Simulation summary

formula	system	functional	remark	charge state stable throughout the band gap of GaN [e]
N dangling bond (backed by three Ga) with added H near the interface of SiO2 on the polar faces of GaN	1.0 Å inside GaN from interface 2, SiO2/GaN on the (000-1) N face	r2SCAN meta-GGA	one site in one model; shallow levels aren't counted; a lower structure may be missing	0.00
N vacancy near the interface of Al0.25Ga0.75N strained in-plane to the GaN(0001) lattice	1.6 Å into the GaN from interface 1 (Ga-face (0001) GaN against Al0.25Ga0.75N), site bonded to 4 Ga	r2SCAN meta-GGA	one site in one model; shallow levels aren't counted	1
an O vacancy near the interface of Al2O3 on GaN(0001)	3.8 Å into the amorphous Al2O3 from interface 2, the N face, (000-1), of GaN against Al2O3, at a site bonded to 4 Al	TASK	one site in one model; shallow levels aren't counted; a lower structure may be missing	2
near-interface N dangling bond back-bonded to two Si and one Ga for Si3N4 on polar GaN faces	interface 1 between GaN (Ga face, (0001)) and amorphous Si3N4, 1.4 Å into the Si3N4	r2SCAN meta-GGA	one site in one model; shallow levels aren't counted	-1